Calculated properties

Formula, Space group, Functional, Energy of mixing from Hg3SeTe2 and Hg3STe2 in the Cm structure [meV/atom]
Hg6SeSTe4, "Cm, no. 8", r²SCAN, 0.456